Computed values

With RPBE ΔSCF on r2SCAN+rVV10 geometries, we obtain for a surface Mo atom (bonded to 10 Mo, and to O and Cu of the adsorbate; 0.1 Å above the adsorbate-free surface's top heavy atom) beside the adsorbed product of the step Cu(acac)2 → Cu(acac)* + acac* on pristine Mo(110) (coverage 0.89 × 10¹⁴ cm⁻²) (remark: its lab check passed, but had no case like this; the product may have lower forms) a Mo 3d5/2 core-level binding energy relative to EF (calibrated against one experimental peak) of 227.95 eV and a Mo 3d5/2 BE shift from the substrate signal of 0.05 eV.